DFT results

1. NiSbSn (space group R-3m, rhombohedral): PET-OMat-S (machine-learned potential) formation energy -0.11 eV/atom
2. ordered Zr$_{0.5}$Ti$_{0.5}$SnSe (space group P4mm, tetragonal): PET-MAD-S 1.6 (machine-learned potential) elastic stiffness c44 28.99 GPa, Poisson's ratio (Hill) 0.309
3. Ti2Nb2CrN5 (space group R3m): MACE-MPA-0 (machine-learned potential) V/N 9.9 Å³/atom
4. AgAu$_3$Hg$_{10}$Mg$_2$ (space group Cm, monoclinic): HSE06 hybrid DFT computed electronic band gap 0.00 eV
5. AsGeS$_3$ (space group C2/m, monoclinic), at the lattice parameters of SiAsS$_3$: evGW0@r²SCAN computed electronic band gap 2.24 eV
6. ordered LaPdZn$_{0.5}$Cd$_{0.5}$ (space group P-3m1, trigonal): MACE-MPA-0 (machine-learned potential) V/N 23.9 Å³/atom
7. Au$_3$Y$_4$Zn (space group P4/mmm, tetragonal), -2% biaxial strain parallel to (001): DFT (PBEsol) (remark: doubtful) E(ε) − E(0) 6.649 meV atom⁻¹
8. H3GaNF3 (space group Aem2), +1.5% biaxial strain in the (010) plane: DFT (PBEsol) computed electronic band gap 5.35 eV
9. ScTi2CrO6 (space group R3): r2SCAN meta-GGA (remark: doubtful) ρ$_{calc}$ 4.519 g/cm3, average nearest-neighbor distance 1.999 Å, a-axis length 5.146 Å, cell parameter along the c axis 13.87 Å, average nearest-neighbor distance at the 6-coordinate Cr site 2.021 Å
10. O$_4$TiV (space group Pmn2$_1$, orthorhombic): DFT (PBEsol) compression modulus 90 GPa
11. Mg2C (space group Fm-3m), +2% uniaxial strain along [111]: PBEsol+D3(BJ) E(ε) − E(0) 2.357 meV atom⁻¹, axial stress under uniaxial loading (tensile positive) 2.935 GPa
12. CuIrMo$_4$TaW (space group Pmm2, orthorhombic), +2% biaxial strain parallel to (010): r2SCAN meta-GGA (remark: doubtful: the average over energy may be far from the value at the Fermi level itself, and can even change the other way) density of states within about 0.2 eV of the Fermi energy 1.090 states/eV per atom